Calculated properties

- MgO in the rock-salt structure with Be occupying 2 of the 16 Mg sites in the cell, one quasi-random cell, (001) film at 0% biaxial strain, space group Cm, pseudocubic axes a ≤ b: DFT (LDA) (remark: not checked against measurements; includes local shifts around the defects) mean polar displacement of Mg along a 0.025 Å, mean polar displacement of Mg along b 0.010 Å, mean polar displacement of Mg along c 0.025 Å, ionic polarization from formal charges 18.8 μC/cm²
- MgO in the rock-salt structure with Be occupying 4 of the 16 Mg sites in the cell, single SQS, (001) film under -2% biaxial strain, space group P1, pseudocubic axes a ≤ b: DFT-PBEsol (remark: not checked against measurements; includes local shifts around the defects) mean polar displacement of Mg along a 0.035 Å, mean polar displacement of Mg along b 0.040 Å, mean polar displacement of Mg along c 0.087 Å, ionic polarization from formal charges 48.8 μC/cm²
- rocksalt MgO/BeO (111) superlattice, 2 and 1 cation planes in turn, stress-free, space group Pc, pseudocubic axes a ≤ b ≤ c: DFT (LDA) (remark: not checked against measurements; the rock-salt cell is probably only metastable; the rock-salt cell is far from its ideal form; functionals give different space groups) mean polar displacement of Mg along a 0.106 Å, mean polar displacement of Mg along b 0.106 Å, mean polar displacement of Mg along c 0.089 Å, ionic polarization from formal charges 45.1 μC/cm²
- MgO in the rock-salt structure with Be occupying 1 of the 16 Mg sites in the cell, (111) film at -1% biaxial strain, space group Cm, pseudocubic axes a ≤ b ≤ c: DFT-PBEsol (remark: not checked against measurements; includes local shifts around the defects) mean polar displacement of Mg along a 0.016 Å, mean polar displacement of Mg along b 0.016 Å, mean polar displacement of Mg along c 0.017 Å, ionic polarization from formal charges 10.6 μC/cm²